Simulation summary

Mn3Co2Si3 (P63/mcm) by r2SCAN+rVV10 -> maximum local magnetic moment 3.15 Bohr magnetons, magnetization 1.27 T, abs((N_↑ − N_↓)/(N_↑ + N_↓)) at EF 13 %, energy advantage of parallel spin alignment over the best alternative arrangement 47 meV per magnetic atom